Simulation summary

Q: What does r2SCAN+rVV10 give for the (0 1 0) surface of BaAuSn (Imm2, No. 44)?
A: The surface energy is 0.86 J/m².

Task: estimate the r2SCAN result for the (21-30) surface of PtPb (P6$_{3}$/mmc, No. 194).
Answer: surface energy 0.77 J/m²

Task: estimate the r2SCAN result for the (0 1 0) surface of InSb(P$_{2}$O$_{7}$)$_{2}$ (Pna2$_{1}$, No. 33).
Answer: surface energy 0.96 J/m²

Task: estimate the r2SCAN result for the (321) surface of Ca4Al6O13 (I-43m) (remark: may be polar).
Answer: surface energy 1.50 J/m²

Task: estimate the r2SCAN result for the (1 1 -1) surface of Sc$_{2}$Co$_{3}$Si$_{5}$ (C2/c, No. 15).
Answer: surface energy 1.77 J/m²

Q: What does r2SCAN give for the (10-14) surface of Y2Hf3N4 (P-3m1)?
A: The surface energy is 1.70 J/m².

Task: estimate the r2SCAN result for the (2 4 1) surface of Y$_{2}$MoO$_{6}$ (C2/c, No. 15).
Answer: surface energy 0.99 J/m²

Q: What does r2SCAN+rVV10 give for the (0 0 1) surface of CuZn$_{2}$GaTe$_{4}$ (I-42m, No. 121)?
A: The surface energy is 0.59 J/m².